| Compound | Space group | Case | Functional | Result | experimental value |
|---|---|---|---|---|---|
| B19 MoIr | Pmma | (001) surface | PBE | work function φ 5.0 eV | - |
| A-type NiSi2 contact on silicon doped to 2.5 × 10²⁰ cm⁻³ with 1/3 monolayer of boron in atomic plane 1 | - | - | PBEsol | work of separation 2.62 J m-2; energy depth of EF within the slab's own electronic bands 0.061 eV | - |
| tetragonal B1 Ni3 | I-4 | - | r2SCAN | enthalpy of formation -0.2 eV atom⁻¹ | B1 Ni3 (orthorhombic, Pnma): formation enthalpy -88.9 kJ/mol (298 K) |
| rhombohedral Cd2 Ni4 Tb3 | R3m | - | r2SCAN | enthalpy of formation -0.3 eV atom⁻¹ | - |